{"formula": "Sr₂GeCl₆", "sg": "P2₁/c, monoclinic", "xc": "r²SCAN+rVV10 shifted to the HSE06 gap", "refractive index n (λ → ∞)": 1.91, "clamped-ion dielectric permittivity ε(∞)": 3.66, "index of refraction n for 589 nm light": 1.96, "birefringence in the long-wavelength limit": 0.029, "birefringence at 589 nm": 0.032, "Abbe coefficient": 25}